Computed values

tetragonal Ta5W4Mo (space group P4/mmm) was studied in r²SCAN, where its unit-cell edge length a equals 3.223 Å, its cell parameter along the c axis equals 16.12 Å, its mass density equals 17.21 g/cm^3, its average nearest-neighbor distance equals 2.789 Å and its shortest interatomic contact equals 2.786 Å.